DFT results

c-Si, pair made of substitutional sulfur and substitutional antimony (S_Si–Sb_Si), N↑ − N↓ equivalent to 0 μB at q = +1 and 1 μB at q = 0; HSE06 + one-dimensional multiphonon theory (remark: it has rearranged away from the named sites; depends on the cell's size; from an extrapolated curve; near or past the s-wave limit, so it only shows fast capture; depends on where the coupling is taken; such values missed their lab check badly, and real capture can be far faster); direct multiphonon capture cross-section at 300 K (electron capture at charge +1) 2.5e-13 cm²; direct multiphonon capture cross-section at 150 K (electron capture at charge +1) 4.5e-13 cm²; direct multiphonon capture cross-section at 450 K (electron capture at charge +1) 1.8e-13 cm²; direct multiphonon capture coefficient at 300 K (electron capture at charge +1) 5.2e-06 cm³/s; activation energy of the capture cross-section near 300 K (electron capture at charge +1) -0.02 eV
periclase (MgO), substitutional osmium on the magnesium site (Os_Mg), N↑ − N↓ equivalent to 0 μB at q = 0 and 1 μB at q = -1; DD-r²SCAN + one-dimensional multiphonon theory with HSE06 coupling (remark: such values missed their lab check badly, and real capture can be far faster); direct multiphonon capture cross-section at 300 K (electron capture at charge 0) 1e-15 cm²
zinc-blende GaAs [F-43m], Se on As's site next to a vacancy of As, net spin 1 μB at charge +1 and 0 μB at charge 0; HSE06 + one-dimensional multiphonon theory (remark: one charge is never the lowest (negative U); one vibration describes it poorly; such values missed their lab check badly, and real capture can be far faster); direct multiphonon capture cross-section at 300 K (hole capture at charge 0) 5.2e-15 cm²; direct multiphonon capture cross-section at 150 K (hole capture at charge 0) 5.5e-15 cm²; direct multiphonon capture cross-section at 450 K (hole capture at charge 0) 4.3e-15 cm²; direct multiphonon capture coefficient at 300 K (hole capture at charge 0) 8e-08 cm³/s; activation energy of the capture cross-section near 300 K (hole capture at charge 0) -0.01 eV
anatase TiO2 [I41/amd], Mn on Ti's site, net spin 2 μB at charge +1 and 3 μB at charge 0; DD-r²SCAN + one-dimensional multiphonon theory with HSE06 coupling (remark: the same atoms are lower as another defect; the spin is unsure; may be a broken-symmetry spin state; the host also self-traps holes; from an extrapolated curve; such values missed their lab check badly, and real capture can be far faster); direct multiphonon capture cross-section at 300 K (hole capture at charge 0) 4.3e-15 cm²